Simulation summary

When Cr on Ga's site in luzonite Ga3AlAs4 (space group P-43m) (an ordered alloy) is calculated with r2SCAN, the distance from the Cr atom to its nearest neighbour, As (charge +1) is 2.43 Å, the displacement of the Cr atom from the lattice site (charge +1) is 0.01 Å, the distance from the Cr atom to its nearest neighbour, As (charge 0) is 2.45 Å, the displacement of the Cr atom from the lattice site (charge 0) is 0.13 Å, the distance from the Cr atom to its nearest neighbour, As (charge -1) is 2.48 Å and the displacement of the Cr atom from the lattice site (charge -1) is 0.01 Å.